Simulation summary

diamond (C), Hf substitutional, charge +1, spin 1/2, about Cs symmetry, nucleus: C with 4 C at 1.51 to 1.55 Å, 2.19 Å from the atom with the most spin, mean of 2 alike / HSE06 / smallest-magnitude principal component of the carbon-13 HFC tensor 4.81 MHz / middle principal component of the carbon-13 HFC tensor (ordered by magnitude) 4.99 MHz / ¹³C hyperfine tensor eigenvalue with the largest absolute value 11.9 MHz / core-polarization correction to the ¹³C Fermi-contact hyperfine coupling -1.91 MHz
4H-SiC, Mg–Ga defect pair (Mg_{Si}–Ga_{Si}), 4H polytype, charge 0, spin 3/2, on the hexagonal site of Si and the quasi-cubic site of Si, about Cs symmetry, nucleus: C with 3 Si at 1.85 to 1.87 Å and 1 Mg at 2.12 Å, 3.52 Å from the atom with the most spin, mean of 2 alike / HSE06 / smallest-magnitude principal component of the carbon-13 HFC tensor -2.08 MHz / middle principal component of the carbon-13 HFC tensor (ordered by magnitude) -2.26 MHz / ¹³C hyperfine tensor eigenvalue with the largest absolute value 42.0 MHz / core-polarization correction to the ¹³C Fermi-contact hyperfine coupling -17.5 MHz